DFT (PBEsol) run on MgScGaSnN4 (space group Pm) (remark: doubtful) finished: static dielectric constant ε_0 = 12
DFT (PBEsol) run on orthorhombic BaF2 (space group Pnma) finished: static dielectric constant ε_0 = 12; vs experiment: BaF2 (fluorite, Fm-3m): static permittivity 7.33
DFT-LDA run on BaLiTeF (space group No. 129) finished: static dielectric constant ε_0 = 11
DFT (PBEsol) run on NaInS2 (space group R-3m), +2% biaxial strain in the (0001) plane finished: static dielectric constant ε_0 = 16